Calculated properties

We ran WC on Ir and found that its density of states N(E) averaged over approximately E_F ± 0.2 eV is 0.920 states/eV per atom and its ⟨v_F⟩ is 7.886 10⁵ m/s.
We ran hybrid DFT (HSE06) on Sr6HfO8 [No. 225] and found that its formation energy per atom is -2.98 eV per atom.
When Eu4PtPd [No. 12] is calculated with LDA+U, the net magnetization is 4.71 μB/atom.
We ran DFT-PBEsol on CsZnSb [P-6m2] (remark: without LO-TO splitting) and found that its ω_max(Γ) is 203 cm^-1.
When Sn3S5Se [No. 157] ((0001) plane strained biaxially by +0.75%) is calculated with r2SCAN+D3(BJ) (remark: without LO-TO splitting), the ω_max(Γ) is 330 cm^-1.
We ran DFT (r2SCAN) on CrGe2 [No. 139] (fixed CrSi2 cell) and found that its average distance from each atom to its closest neighbor is 2.437 Å and its avg. NN distance at the Ge site (10 neighbors) is 2.496 Å.
When ordered Mg0.25Cd0.75Te [No. 12] is calculated with DFT (LDA), the density of states N(E) averaged over approximately E_F ± 0.2 eV is 0.394 states/eV per atom.
When CoPdSi4 [No. 166] is calculated with DFT-PBEsol, the lowest Γ-point phonon frequency excluding acoustic modes (imaginary reported as negative) is 87.13 cm^-1, the phonon-induced electrical resistivity parallel to the basal plane at 300 K is 10.87 uOhm cm, the phonon resistivity ρ_ph parallel to c at T = 300 K is 15.72 uOhm cm, the electron-phonon mass enhancement parameter λ is 0.268 and the conduction-electron mean free path at 300 K is 15.40 nm.
When TiAg2In [No. 225] is calculated with r2SCAN-L, the V/N is 18.2 Å^3/atom.
We ran DFT (r2SCAN) on In3Ga2P3As2 [No. 44] ((001) plane strained biaxially by +1%) and found that its V/N is 24.7 Å^3/atom.
We ran DFT (r2SCAN) on ordered Ta0.5Nb0.5Co3 [No. 123] and found that its formation energy per atom is -0.04 eV per atom.
We ran MACE-MPA-0 (machine-learned potential) on InGa6P7 [No. 160] ((0001) plane strained biaxially by -2%) and found that its V/N is 21.1 Å^3/atom.